First-principles data

Calculations on GaGeSb2 (R-3m, no. 166) with r²SCAN yield a crystal density of 6.712 g/cc, a mean NN distance of 2.878 angstrom, a unit cell dimension a of 4.064 angstrom, a unit cell dimension c of 20.03 angstrom and an average nearest-neighbor distance at the 6-coordinate Ga site of 2.877 angstrom.

With HSE06+D3(BJ), we obtain for As2OSeS (P1) (-1.6% biaxial strain in the (010) plane) (remark: without LO-TO splitting) a top zone-centre optical mode of 758 cm^-1.